## W₃MoSe₆Te₂ (Pmm2), +1% uniaxial strain along [001]
LDA results
remark: doubtful: the k-points may have missed a band edge, or a crossing of bands
electron effective mass: 0.60 electron masses

## tantalum tungsten nitride (Ta₂W₃N₅) (P6̄m2), +2.4% biaxial strain in the (0001) plane
TPSS results
density of states within about 0.2 eV of the Fermi level: 0.400 states/eV per atom

## alpha-Si3N4 (P31c), -2.25% biaxial strain in the (0001) plane
LDA results
electron effective mass: 0.71 electron masses
measured: Si3N4 (amorphous): electron mass 0.5 m_e (film, approximate value)

## potassium tantalum vanadium oxide (K₂TaVO₆) (Fm3̄m)
GGA-PBEsol results
formation energy: -2.48 eV per atom